Simulation summary

r2SCAN+rVV10 gives SiP₂ (C2) a mass density of 2.64 g/cm^3, an energy relative to competing phases of 150 meV/atom and a crystal binding energy relative to isolated atoms of 3.99 eV/atom.
r2SCAN predicts that CaYMn4Ge4 (P4/mmm) has a largest atomic magnetic moment of 3.57 μB, a magnetic polarization J of 0.00 T, an absolute spin polarisation at the Fermi level of 0.0 % and an energy advantage of parallel spin alignment over the best alternative arrangement of -120 meV per magnetic atom.
r2SCAN+rVV10 predicts that Rb₂HgBr₄ (P2₁) has a mass density of 4.47 g/cm^3 and a crystal binding energy relative to isolated atoms of 2.57 eV/atom.
r2SCAN predicts that Ce₂FeReN₆ (P2₁/c) has a G of 100 GPa and a modulus of elasticity of 255 GPa.
G₀W₀@r2SCAN, before the exciton predicts that BaBe₂N₂ (I4/mcm) has a theoretical Eg (G0W0, no excitonic correction) of 2.71 eV.
r2SCAN, of the electrons alone gives PNH₂Br₃ (P1̄) a refraction index of 2.009 and an optical anisotropy Δn of 0.266.
PBEsol predicts that La2CrReN6 (Fm-3m) has a mass density of 8.68 g/cm^3 and an electronic DOS g(EF) of 0.45 per eV per atom.
r2SCAN+rVV10 predicts that LaGdI₅Br (P1) has a theoretical E_gap of 2.61 eV.